Simulation summary

SrRhSi2 [P21/m]; r²SCAN; volume: 19 Å³/atom
calcium silicon nitride (CaSiN₂) [Cmce]; r2SCAN shifted to the HSE06 gap; onset of direct absorption at 1 per μm: 3.87 eV; computed onset above band gap: 0.45 eV; onset of direct absorption at 10 per μm: 4.93 eV; direct absorption at 589 nm: 0.00 per μm; efficiency of an ideal solar cell 0.5 μm thick by direct absorption: 0.3 %
manganese platinum telluride (MnPt₃Te₈) [R-3m]; r2SCAN+rVV10; plasma frequency: 2.54 eV; rms Fermi velocity: 5.06 ×10⁵ m/s; resistivity times mean free path: 39.9 ×10⁻¹⁶ Ω m²; lowest plasma frequency: 2.45 eV; highest plasma frequency: 2.59 eV; resistivity times mean free path along best axis: 39.7 ×10⁻¹⁶ Ω m²
Cs2NaPuAt6 [Fm-3m]; r2SCAN+rVV10; magnetisation: 0.12 T; spin polarisation at Fermi level: 100 %